DFT results

We ran PBE on the point defect C_N (site 3 of 3) in ordered Hf₀.₈Zr₀.₂N [C2/m, #12] (1-in-15 replacement) (remark: doubtful: it includes the strain energy of another functional's geometry) and found that its substitution energy E_sub is 1.0 eV. When Si substituting for P in B3N2P [P3m1] (1 in 4) is calculated with LDA, the density of states N(E) averaged over approximately E_F ± 0.4 eV is 0.067 states/eV per atom. We ran PBE on Mg2CrMoO8 [Amm2] and found that its calculated band-gap energy is 2.5 eV. When the (112̄0) facet of Al₂CTe [R3m, #160] (9.1-Å-thick slab) is calculated with r2SCAN, the calculated direct band gap is 0.874 eV. When Bi substituting for Sb (site 1 of 2) in a sheet of GeSb2Te4 (1 in 8) is calculated with MS2 (remark: doubtful), the ionization potential is 4.6 eV. We ran PBEsol on the point defect Bi_Mg in magnesia (3.7% Bi-doped) and found that its unit-cell edge length a is 4.276 angstrom, its average bond length at the dopant site (6 nearest neighbors) is 2.321 angstrom and its change in average atomic volume is 4.813 %. When a nanosheet of ordered GeAs₀.₅P₀.₅ [Cm, #8] (1-layer-thick film) is calculated with PBE+D3(BJ), the ΔH_f is 0.1 eV/atom. We ran r2SCAN+D4 on the (101̄0) facet of wurtzite magnesium telluride [P6₃mc, #186] (4.0-Å-thick slab) and found that its ionization potential is 6.1 eV. We ran MACE-MPA-0 (machine-learned potential) on the (010) surface of TiSi [Cmmm] (10.5 Å film) and found that its γ_surf is 1.2 J/m^2. We ran PBEsol on Hf₃SiO₈ [Immm, #71] and found that its harmonic mean of the directional hole effective masses is 1.741 m0 and its mixing energy relative to SiO₂ and HfO₂ in the P42/mnm structure is 101.4 meV atom⁻¹. When the (010) facet of ordered In₀.₇₅Ga₀.₂₅Sb [Cm, #8] (4.6-Å-thick slab) is calculated with LDA (remark: doubtful: it includes the strain energy of another functional's geometry), the γ_surf is 0.4 J/m^2. We ran PBEsol on the (110) surface of chalcopyrite CuInS2 [I-42d] (7.8 Å film) and found that its electron affinity (EA) is 4.4 eV. Measurements on CuInS2 (chalcopyrite, I-42d) find an electron affinity of 4.04 eV. We ran r2SCAN on the (110) facet of sodium nitrite [Imm2, #44] (5.9-Å-thick slab) and found that its γ_surf is 0.2 J/m^2. We ran PBEsol on the point defect W_Ta in M'-yttrium tantalate [P2/c, #13] (1-in-4 replacement) and found that its total spin magnetic moment of the cell is 1 μB and its maximum atom-resolved spin moment is 0.682 μB. We ran SevenNet-l3i5 (machine-learned potential) on the (0001) facet of V₂Mn [P3̄m1, #164] (5.2-Å-thick slab) and found that its γ_surf is 3.1 J/m^2. When a nanosheet of SnPtS₂Se₂ [Pm, #6] (N = 2 layers) is calculated with optB88-vdW (remark: doubtful), the ionization potential is 5.5 eV.